amorphous Ga-Zn-O with Ga:Zn = 1:2, O atom (bonded to 1 Ga and 2 Zn; 3.47 Å from the defect) at an O vacancy (charge 0; the missing O was bonded to 1 Ga and 2 Zn; nearest metals Zn at 1.3 Å, Ga at 1.6 Å, Zn at 1.7 Å, Zn at 3.4 Å and Ga at 3.5 Å) by DFT (r2SCAN) (remark: such values missed their lab check; a learned potential made the glass) => quadrupole coupling C_Q of ¹⁷O 5.12 MHz, field-gradient asymmetry η 0.29
4H-silicon carbide, vacancy–Ge complex (VC–GeSi), hk pair with h on the Si sublattice and k on the C sublattice, net magnetic moment 1 μB when the charge is +1 and 0 μB when it is 0 by DD-r2SCAN => mass-weighted displacement ΔQ between the charge states (+1/0) 2.01 amu^½ Å, largest displacement of an atom between the charge states (+1/0) 0.16 Å